Simulation summary

r2SCAN-D4/SMD//B3LYP-D4 run on aqueous cleavage of the Ti-N bond of Ti(OOH)(OH)2-NHTi(OH)3 (a cluster model of titanium nitride in peroxide) by HCl, microsolvated by 3 additional H2O, c(preassociated etchant) = 1 mol/L, entering ligand first adds to the metal center (remark: this method missed its lab check; rough, as its top isn't a saddle; the metal has fewer neighbors than in many solids, so may react far more easily than its film; the metal may hold too few waters; ωB97M-V's barriers on metals are below measured ones; forms with a further bridge, which can be much lower, were left out) finished: largest free energy barrier at 25 °C measured from the reactants or any preceding minimum = 64.1 kJ/mol, log10 of the pseudo-first-order Eyring rate constant per bond in s⁻¹ at 25 °C and 1 mol/L preassociated etchant = 1.6